DFT results

Formula & Case & Functional & Remark & Result \\
\hline
largely disordered AlSc gate electrode on a-HfO2, with 2 interfacial O atoms per nm² & - & r2SCAN with HSE06 band edges & a learned potential made the glass; doubtful & Schottky barrier height for holes 4.433 eV \\
In0.25Ga0.75P/AlAs0.75P0.25 on In0.0625Ga0.9375As(001) & - & HSE06 + SOC & - & barrier height for electrons going from In0.25Ga0.75P to AlAs0.75P0.25 -0.214 eV; barrier height for holes going from In0.25Ga0.75P to AlAs0.75P0.25 0.273 eV; calculated E_g(In0.25Ga0.75P) 1.838 eV; calculated E_g(AlAs0.75P0.25) 1.897 eV \\
CuGaSe2(103)/CuInSe2(103) interface, coincidence cell 2 & - & r2SCAN+rVV10 & - & separation work 1.45 J m-2; shortest interatomic distance across the interface 2.42 Å; interface dipole barrier -0.19 eV \\
hexagonal CdSe(0001)A/rhombohedral Ga2O3(0001) interface & - & r2SCAN+rVV10 & - & separation work 1.01 J m-2; shortest interatomic distance across the interface 2.34 Å; potential step due to the interface dipole -0.45 eV \\
C in place of Si at the interface of Ti5Si3(10-11) on Si(001) & 0.56×10¹⁴ per cm² & DFT-r2SCAN & another sort of site lies lower; an idealized interface; this method failed its lab check & change in n-type Schottky barrier height (doped − undoped) -0.01 eV \\
SnO(001)/cubic GeTe(100) interface & - & r2SCAN+rVV10 with HSE06 band edges & - & barrier height for holes going from SnO to GeTe -0.21 eV; barrier height for electrons going from GeTe to SnO -0.25 eV \\
V2H on ZnO(10-10) & - & r2SCAN with HSE06 band edges & this method failed its lab check & Schottky barrier height for electrons -0.17 eV; Schottky barrier height for holes 2.67 eV \\
crystalline Ti3TaC4 on amorphous Al2O3 with 4.5 O/nm² between them & - & r2SCAN with HSE06 band edges & a learned potential made the glass; doubtful & Schottky barrier height for holes 4.524 eV \\